| Crystal | Symmetry | System | Functional | Remark | Result |
|---|---|---|---|---|---|
| 8-formula-unit SrTiO3 perovskite supercell with 3 Hf substituted for Ti | - | one quasi-random cell, stress-free, space group P1, pseudocubic axes a ≤ b ≤ c | DFT-PBEsol | not checked against measurements; omits the quantum motion that keeps real SrTiO3 non-polar; includes local shifts around the defects | average polar displacement of Ti along a 0.081 angstrom; average polar displacement of Ti along b 0.082 angstrom; mean polar off-centring of titanium along the c axis 0.046 angstrom |
| AuCd-type MoIr | - | - | PBEsol + Boltzmann transport | the same calculation in r2SCAN missed its lab check | ρph along the a axis at 295 K 9.50 μΩ cm; phonon-limited electrical resistivity along b at 295 K 9.83 μΩ cm; ρc(295 K), phonon-limited 10.3 μΩ cm; phonon-limited electrical resistivity at 295 K, averaged over directions 9.85 μΩ cm |
| rutile SnO2 | P42/mnm | interstitial Ar, with the pure elements as reservoirs | r²SCAN with HSE06 band edges | a lower state may be missing; not checked against measurements | energy of defect formation with the Fermi level at the gap centre 7.59 eV; equilibrium charge state for a mid-gap Fermi level 0.00 e |
| beta-Ga2O3 | C2/m | F on O's site next to a vacancy of Ga, charge +1, spin 3/2, on the Ga site with 4 O at a mean 1.84 Å and the O site with 3 Ga at a mean 1.91 Å, about Cs symmetry, nucleus: O with 3 Ga at 1.85 to 1.96 Å, 2.53 Å from the atom with the most spin, mean of 2 alike | DFT-HSE06 | the ground state is unsure | net p-electron spin within the atom's projector augmented-wave sphere 0.076 electrons |
| amorphous In-Ga-Zn oxide (In:Ga:Zn = 3:1:2) | - | O atom (of a hydroxyl; neighbours Ga at 1.92 Å (which has 5 O), Zn at 2.07 Å (4 O), In at 2.52 Å (5 O); H at 0.992 Å; 0.99 Å from the defect) at interstitial H (charge +1; as a hydroxyl; nearest metals Zn at 2.3 Å, Ga at 2.4 Å, Zn at 2.7 Å, In at 2.8 Å and Ga at 2.9 Å) | LAK ΔSCF on r²SCAN geometries | a learned potential made the glass; without the cell's charged background, about 0.2 eV higher per unit of positive charge | O 1s chemical shift in binding energy, referenced to the average of all O sites in the defect-free film 1.60 eV |
| surface reaction OH(ads) → H(ads) + O(ads) on Si-terminated t-WSi2(112), t = tetragonal | - | - | rev-vdW-DF2 | not checked against measurements; the surface itself rearranges | reaction energy with each species adsorbed separately -0.13 eV |
| bare Cu(111) | - | reaction Hf(NEtMe)4 → C12H31HfN4* + H* (by C-H scission; Hf(NEtMe)4 = tetrakis(ethylmethylamido)hafnium) at a full inhibitor layer of pyridine (bound by pyridine → C5H4N* + ½ H2; 4.7 per nm²), 1.48 nm² cell, gas at 10 Pa | transition-state theory on rev-vdW-DF2//r²SCAN+rVV10 | not checked against measurements; a higher saddle may lie on the way; assumes that the H is carried off; the inhibitors move aside, over an unknown barrier; with estimated vibrations | log10 of the net turnover frequency in s⁻¹ at 150 °C, neglecting competing reactions -30.0; log10 of the net turnover frequency in s⁻¹ at 250 °C, neglecting competing reactions -25.1; log10 of the net turnover frequency in s⁻¹ at 350 °C, neglecting competing reactions -21.7 |
| the reaction Al(Me-amd)(C2H5)2* → Al(C2H5)2* + Me-amd* on Al-terminated RuAl(100) | - | Me-amd: N,N'-dimethylacetamidinate | r²SCAN+rVV10//rev-vdW-DF2 | the same calculation in rev-vdW-DF2 missed its lab check | ETS − EIS, with the adsorbed reactant as initial state 0.96 eV; saddle-point energy with respect to the gaseous reactant -1.14 eV |
| gaseous Hf(MeCp)F3 | - | - | PBE0-D3(BJ) | - | electric dipole moment 3.57 D; HOMO energy, E_HOMO -7.58 eV; calculated ΔE_HOMO-LUMO 6.95 eV; zero-point energy (ZPE) 309.6 kJ mol⁻¹; absolute entropy at 298 K (standard state) 448 J/(mol K); harmonic wavenumber of the strongest infrared band 620 1/cm |
| amorphous Ga-Zn-O with Ga:Zn = 2:1 | - | O atom (neighbours Ga at 1.85 Å (which has 4 O), Ga at 1.92 Å (4 O), Ga at 1.96 Å (5 O); 2.21 Å from the defect) at an O vacancy (charge +2; the missing O was bonded to 3 Ga; nearest metals Ga at 2.0 Å, Ga at 2.2 Å, Ga at 2.4 Å, Zn at 3.1 Å and Ga at 3.1 Å) | HSE06 on r²SCAN geometries | such values missed their lab check; a learned potential made the glass | C_Q(¹⁷O) 6.13 MHz; asymmetry parameter η of the electric field gradient tensor 0.18 |
| otherwise clean Si(001)-2×1 | - | reaction CH2* → CH* + H* (decomposition of an adsorbed fragment; the group's H moves to a surface Si atom that is bonded to its site) bridging neighbouring atoms of two dimers in one row (Si and Si), 2.36 nm² cell | rev-vdW-DF2//r²SCAN+rVV10 | not checked against measurements | E_rxn to the product, at the best site located -0.18 eV |
| dissociative electron capture by NH to give N + H⁻ in the gas phase | - | - | r²SCAN-D4//ωB97X-D3(BJ) | not checked against measurements | thermochemical reaction threshold ΔE(0 K) 2.75 eV |